First-principles data

According to r2SCAN+rVV10, manganese cobalt nickel selenide (MnCoNiSe$_3$) in No. 11 (remark: doubtful) has a total magnetic moment per atom of 0.74 Bohr magnetons per atom. At the LDA level, the (100) face of Zr-Ti-Cu compound ZrTiCu in No. 129 (6.1 Å film) shows an electron work function of 3.75 eV. According to GGA-PBEsol, nickel germanide (Ni$_3$Ge$_2$) in No. 166 has an electronic density of states near the Fermi level (within about 0.2 eV) of 0.582 states/eV per atom, a G$_{Hill}$ of 74.29 GPa, an aggregate Young's modulus Y (VRH) of 193.8 GPa, a c$_{11}$ of 288.5 GPa, a c$_{12}$ of 137.4 GPa and a c$_{13}$ of 95.04 GPa. At the GAM level, the (10$\bar{1}$0) face of Sr-Rh-Zn compound SrRh$_2$Zn in No. 166 (7.6 Å film) shows an electronic density of states near the Fermi level (within about 0.2 eV) of 1.065 states/eV per atom.